## w-aluminium nitride, As substituting for N, charge +3, spin 1/2, about C1 symmetry, nucleus: Al with 4 N at 1.86 to 1.91 Å, 4.97 Å from the atom with the most spin
DFT-HSE06 results
remark: the sign means little, as η is near 1
quadrupole coupling eQVzz/h of ²⁷Al: -3.82 MHz
field-gradient asymmetry η: 0.91

## gaseous Nb(NEt2)3⁻, anion of: tris(diethylamido)niobium
ωB97M-V//ωB97X-D3(BJ) results
ground-state spin multiplicity: 4